YGaAl2O6 (R3, no. 146) was studied in PBEsol, where its density equals 5.113 g/cm3, its avg. NN distance rNN equals 1.934 Å, its unit-cell edge length a equals 5.106 Å, its lattice parameter c equals 13.32 Å, its average nearest-neighbor distance around Ga (CN = 6) equals 1.997 Å and its average nearest-neighbor distance around Y (CN = 6) equals 2.283 Å.

K2ReI4Cl2 (I4/mmm, no. 139) was studied in PBE, where its density equals 4.131 g/cm3, its avg. NN distance rNN equals 2.868 Å, its unit-cell edge length a equals 8.116 Å, its lattice parameter c equals 10.29 Å, its average I nearest-neighbor distance equals 2.759 Å and its average Cl nearest-neighbor distance equals 2.354 Å.

Al2InGa3P6 (Cm, no. 8) was studied in r2SCAN, where its density equals 3.635 g/cm3, its avg. NN distance rNN equals 2.312 Å, its unit-cell edge length a equals 13.23 Å, its unit-cell edge length b equals 3.893 Å, its lattice parameter c equals 11.14 Å and its angle between the a and c axes of the conventional cell equals 116.1 °.

Within PBEsol, HfTiV2O8 (P1, no. 1) is found to have a density of 5.952 g/cm3, an avg. NN distance rNN of 1.866 Å, a unit-cell edge length a of 4.614 Å, a unit-cell edge length b of 5.470 Å, a lattice parameter c of 5.509 Å and an average nearest-neighbor distance around Ti (CN = 6) of 2.004 Å.

Within PBEsol, HfZr2SnO8 (I-4, no. 82) is found to have a density of 7.543 g/cm3, an avg. NN distance rNN of 2.032 Å, a unit-cell edge length a of 5.065 Å, a lattice parameter c of 10.43 Å, an average nearest-neighbor distance around Hf (CN = 4) of 2.076 Å and an average nearest-neighbor distance around Sn (CN = 4) of 1.981 Å.

AlB5O (C2/m, no. 12) was studied in r2SCAN, where its density equals 2.663 g/cm3, its avg. NN distance rNN equals 1.646 Å, its unit-cell edge length a equals 8.920 Å, its unit-cell edge length b equals 5.629 Å, its lattice parameter c equals 5.427 Å and its angle between the a and c axes of the conventional cell equals 117.4 °.

Within PBE, YGe2TaO8 (I-4m2) is found to have a density of 6.159 g/cm3, an avg. NN distance rNN of 1.837 Å, a unit-cell edge length a of 6.833 Å, a lattice parameter c of 6.272 Å and an average nearest-neighbor distance around Ge (CN = 4) of 1.771 Å.

Ba4Ge2Se4TeS3 (Pm, no. 6) was studied in r2SCAN, where its density equals 4.694 g/cm3, its avg. NN distance rNN equals 2.557 Å, its unit-cell edge length a equals 6.988 Å, its unit-cell edge length b equals 7.158 Å, its lattice parameter c equals 9.178 Å and its angle between the a and c axes of the conventional cell equals 108.0 °.